Calculated properties

lone Au adatom on Ti-terminated TiN(111) with nothing else adsorbed; rev-vdW-DF2 (remark: the same calculation in r2SCAN+rVV10 missed its lab check on metal adatoms; the program warned about an electronic state); adsorption energy from the free atom (negative if bound): -4.325 eV
dissociation of adsorbed CH3CH2CH3 into adsorbed CH3CH2CH2 and H on Mo(110); harmonic transition-state theory on RPBE//rev-vdW-DF2 (remark: the reactant is unbound in this method, so this means little); log10 of the forward rate constant in s⁻¹ (200 °C): 2.3; log10 of the forward rate constant in s⁻¹ (300 °C): 3.9; log10 of the forward rate constant in s⁻¹ (400 °C): 5.1
reactant adduct in the vapor-phase ligand-exchange step SiH2I2 + AlCl3 → SiHClI2 + AlHCl2, 2S+1 = 1; ωB97X-D3(BJ); Al-H distance (bond that the reaction forms): 3.37 Å; Al-H Mayer bond order (bond that the reaction forms): 0.00
gas-phase dissociation GaEtCl → GaEt + Cl; CCSD(T)//ωB97X-D3(BJ) (remark: not checked against measurements); bond dissociation energy at 0 K: 2.95 eV
an isolated pair of neutral Be and Ge atoms, lowest electronic state found, head-on collision, by centre-of-mass energy; scalar-relativistic MP2 (remark: not checked against measurements); distance of closest approach (at 1 eV): 1.665 Å; distance of closest approach (at 3 eV): 1.526 Å; distance of closest approach (at 10 eV): 1.267 Å; distance of closest approach (at 30 eV): 0.976 Å; distance of closest approach (at 100 eV): 0.699 Å; distance of closest approach (at 300 eV): 0.4987 Å
gallium aluminum nitride GaAl7N8 [Cm, No. 8], As_{Al}, ordered-alloy cell, site 2a, N coordination number 4, mean interatomic distance to these N atoms 1.90 Å; G₀W₀@r²SCAN + r²SCAN relaxation energies (remark: the host's gap may be too narrow; not converged with the cell's size; not checked against measurements); transition level above valence band (+2/0): 3.38 eV
gas-phase ligand exchange Pt(MeCp)(CH3)3 + Zn(C2H5)2 → Pt(C2H5)(MeCp)(CH3)2 + Zn(C2H5)(CH3); transition-state theory with Eckart tunneling on PBE0-D3(BJ)//ωB97X-D3(BJ) (remark: not checked against measurements; a far lower saddle may exist; another path may be far faster); log10 of the rate constant in cm³ molecule⁻¹ s⁻¹ (100 °C, high-pressure limit): -40.5; log10 of the rate constant in cm³ molecule⁻¹ s⁻¹ (200 °C, high-pressure limit): -35.6; log10 of the rate constant in cm³ molecule⁻¹ s⁻¹ (300 °C, high-pressure limit): -32.3; log10 of the rate constant in cm³ molecule⁻¹ s⁻¹ (400 °C, high-pressure limit): -29.9
sinoite (disilicon dinitride oxide), V_{N}–Al_{Si} pair, charge 0, atom: N with 2 Si at 1.69 to 1.70 Å and 1 Al at 1.78 Å, 1.8 Å from the defect; r²SCAN ΔSCF (remark: such values missed their lab check); core-level N 1s binding-energy shift (relative to the perfect crystal): -0.61 eV; initial-state part of the N 1s shift (relative to the perfect crystal): -0.50 eV; final-state (screening) part of the N 1s shift (relative to the perfect crystal): -0.11 eV
hexagonal rhenium diboride; r²SCAN + Boltzmann transport (remark: this method missed its lab check); phonon-limited resistivity at 373 K (along a): 16.9 μΩ cm; phonon-limited resistivity at 373 K (along c): 4.13 μΩ cm; phonon-limited resistivity at 373 K (averaged over directions): 8.33 μΩ cm
free-standing (110)-oriented film of polar orthorhombic HfO2 (Pmn21, 4 cation layers thick), orientation given in the axes of a 3.4 × 5.1 × 3.8 Å cell, both faces clean; one-shot HSE06 on r²SCAN+rVV10 orbitals and geometries (remark: not checked against measurements); surface energy (mean of both faces): 1.29 J/m²; energy relative to the bulk monoclinic (P21/c) phase: 606.8 meV per cation; energy of the crystal that it was cut from relative to the bulk monoclinic (P21/c) phase: 136.2 meV per cation
the reaction cyclo[C(CH2CH2)CHCHCHCH]* + O* → cyclo[C(CHCH2)CHCHCHCH]* + OH* on Ru(10-11); RPBE//rev-vdW-DF2 (remark: not checked against measurements); reaction energy (each species adsorbed separately): -0.05 eV
amorphous InGaZnO4 of low density (4.75 g/cm³), O atom (bonded to 2 In and 1 Ga; 3.97 Å from the defect) at interstitial H (charge -1; as a hydroxyl; nearest metals Zn at 2.5 Å, In at 2.9 Å, Ga at 3.3 Å, Ga at 3.4 Å and Zn at 3.6 Å); DFT (r2SCAN) (remark: such values missed their lab check; a learned potential made the glass; it may ionize in a larger cell; metals trap two of the electrons, and in HSE06 such forms are almost never as stable as charge +1); quadrupole coupling C_Q of ¹⁷O: 4.72 MHz; field-gradient asymmetry η: 0.74